First-principles data

MS0 gives C49 TiSi2 (space group Cmcm) a ΔE_f of -0.37 eV per atom. In experiments on TiSi2 (orthorhombic, Fddd), the formation enthalpy is -0.62 eV/atom. r2SCAN predicts that NaLiCuPS4 (space group I-4) (+1.6% biaxial strain in the (001) plane) (remark: without LO-TO splitting) has a top zone-centre optical mode of 521 cm^-1.